When strontium zirconium tin oxide (Sr<sub>2</sub>ZrSnO<sub>6</sub>) (P4/mbm) is calculated with DFT (r2SCAN), the theoretical band gap is 3.30 eV.
When As1 Bi4 Br1 O4 (C2/m) is calculated with MS2 (remark: doubtful: the gap is so narrow that the bands may be crossed or inverted), the theoretical band gap is 0.14 eV.
When Mn<sub>3</sub>Fe<sub>5</sub> intermetallic (Im-3m) is calculated with DFT (PBEsol), the theoretical band gap is 0.00 eV.
When Al5 As4 P1 (Cm) (keeping the Ga<sub>5</sub>PAs<sub>4</sub> lattice) is calculated with PBE0, the theoretical band gap is 2.75 eV.
When VPtSe4 (P2/m) (at 1 GPa) is calculated with optB88-vdW, the theoretical band gap is 0.00 eV.
We ran DFT (LDA) on iron niobium selenide (FeNbSe<sub>4</sub>) (Cm) (+1% isotropic strain within the (100) plane) and found that its theoretical band gap is 0.00 eV.
When alpha′-CoFe (+2% (001) biaxial strain, out-of-plane dimension fixed) is calculated with r2SCAN+rVV10, the theoretical band gap is 0.00 eV. In experiments on unstrained CoFe (phase not stated), the band gap is 0 eV (metallic, no gap).
When copper iron hafnium oxide (CuFeHf<sub>2</sub>O<sub>6</sub>) (R3) is calculated with PBE+U, the theoretical band gap is 0.60 eV.
We ran HSE06@PBE on AlInGa2As4 (P-4m2) (-1.5% uniaxial strain along [110]) and found that its theoretical band gap is 1.06 eV.
When CoNiAl<sub>2</sub> intermetallic (P4/mmm) (P = 6 GPa) is calculated with TPSS, the theoretical band gap is 0.00 eV.
When hafnium zirconium oxide (HfZrO<sub>4</sub>) (P-4m2) is calculated with GW (G0W0@LDA), the theoretical band gap is 6.13 eV.
When InFeO3 (R3c) (no spin) is calculated with DFT (PBE), the theoretical band gap is 0.00 eV.